Q: What does r2SCAN give for Ni3La2As4 (C222)?
A: The bulk modulus is 104 GPa.

Q: What does r2SCAN give for MgBeO2 (P3121)?
A: The bulk modulus is 170 GPa.